Calculated properties

We ran r2SCAN meta-GGA on Sr2Ca2N3 (space group C2/m) and found that its V/N is 20.8 Å^3/atom.

When a (0 1 0)-oriented ScC surface (space group Pnma, orthorhombic) is calculated with GGA-PBEsol, the E_surf is 2.14 J/m2.